Calculated properties

[rev-vdW-DF2] H adsorbed on the Ir(111) surface with 1.9 preadsorbed EtCp ligands per nm², in-plane cell area 1.61 nm² (remark: this method missed its lab check on clean surfaces): reaction energy of formation from gaseous H2 = -0.36 eV
[r2SCAN ΔSCF on r2SCAN+rVV10 geometries] unpassivated silicon (100) in the p(2×2) tilted-dimer structure, Ge atom (in Cl2Ge; bonded to 2 Cl, and to Si of the surface) of reacted GeCl4 (split into Cl2Ge (on Si) and 2 × Cl (on Si)), adsorbate coverage of 0.85 per nm² (remark: its lab check passed, but had no case like this; a 3p hole stands in for the 3d one; other products may be lower; less sure, as electrons probably drifted into a level that the hole pulls down): Ge 3d5/2 binding energy (referenced to the vacuum level of the adsorbate-free surface, calibrated to one measured line) = 35.70 eV